DFT results

HSE03 predicts that monoclinic InGa3Al4N8 (space group Cm, monoclinic) (+1.5% uniaxial strain along [001]) has a computed energy gap of 3.05 eV.
WC gives FeCoSi4 (space group Imma) (remark: doubtful: it includes the strain energy of another functional's geometry) a total-energy difference E − E(ordered R-3m) of 2.201 meV/atom.
MACE-MPA-0 (machine-learned potential) gives AuAl (space group R-3m) a cell volume per atom of 17.5 A^3/atom.
MS2 gives orthorhombic Hf2ZrTiO8 (space group Cmm2, orthorhombic) (remark: doubtful) a conduction-band effective mass of 1.45 m0.